baddeleyite-type HfO2, substitutional Tc on the Hf site, charge +1, spin 1, about C1 symmetry, nucleus: Tc with 7 O at 1.93 to 2.15 Å, part of the defect and with the most spin | r2SCAN on HSE06 geometries (remark: transition-metal guests' couplings missed their lab check; the orbital term is left out, and may be large) | isotropic ⁹⁹Tc hyperfine coupling a: -313 MHz | technetium-99 anisotropic hyperfine coupling b (A∥ = a + 2b): 35.4 MHz